DFT results

Formula & Symmetry & Case & Method & Remark & ΔEf [eV] \\
\hline
GaIn2P3 & Pmn2_1, orthorhombic & neutral oxygen interstitial defect, 24-atom cell, from the pure elements & hybrid DFT (HSE06) & doubtful: it includes the strain energy of another functional's geometry & -1.4 \\